Simulation summary

compound	symmetry	method	calculated minimum vertical band gap [eV]
monoclinic Al$_3$Ta$_3$N$_8$	Pm	rev-vdW-DF2	2.461